First-principles data

## diamond-cubic Ge, substitutional molybdenum dopant, neutral, 2 unpaired electrons
HSE06 results
remark: from a small supercell, whose images affect the defect strongly
distance between Mo and its 4 nearest Ge neighbours: 2.50 Å
Mo–Ge stretching force constant for the 4 nearest Ge neighbors: 8.8 eV/Å²